Simulation summary

grain boundary diffusion of Cu along the Σ5 (310)[001] symmetric tilt grain boundary in fcc Au
functional: r2SCAN
remark: this method missed its lab check
relative stability of substitutional Cu (energy above the lowest-energy Cu state there): 0.00 eV
energy of the Cu_Au–v_Au pair above the most favourable Cu configuration there: 0.40 eV
energy difference between the Cu interstitial or interstitialcy and the most stable state of Cu there: 0.36 eV